| formula | space group | system | method | remark | result |
|---|---|---|---|---|---|
| Cu2AlBSe4 | I-4 | Si_Al defect | r2SCAN with HSE06 band edges | - | (+/-) level relative to the valence band maximum 1.64 eV; (+/-) level's depth below the conduction band minimum 1.00 eV; (-/3-) level relative to the valence band maximum 2.56 eV; (-/3-) level's depth below the conduction band minimum 0.08 eV |
| CdZnSe2 | R3m | V_Cd defect | r2SCAN+rVV10 with HSE06 band edges | further charges may be stable | (-/2-) level relative to the valence band maximum 0.91 eV; (-/2-) level's depth below the conduction band minimum 0.81 eV |
| V9O17 | P-1 | (1-11) slab, O termination above 2 O and 2 V | r2SCAN | - | electron work function 4.56 eV |
| MgO | - | N_O-Al_Mg | r2SCAN | Al_Mg–N_O(+4) may not be converged | (4+/2+) level relative to the valence band maximum -0.96 eV |
| Cd7ZnTe8 | F-43m | - | r2SCAN+rVV10 | - | theoretical VBM–CBM gap 1.19 eV |
| Be2PN3 | Cmc2_1 | N_i defect, Δμ at the growth limit of lowest defect ΔHf | r2SCAN with HSE06 band edges | - | defect formation energy at mid-gap 6.60 eV |
| PbS3 | P2_1/m | (001) slab, Pb termination above S, from the bulk band edges | r2SCAN+rVV10 | - | ionization potential (IP) 4.37 eV |
| MgGa2GeN4 | I-42m | Ce_Mg defect, Δμ at the growth limit of lowest defect ΔHf | r2SCAN with HSE06 band edges | further charges may be stable | defect formation energy at mid-gap 2.12 eV |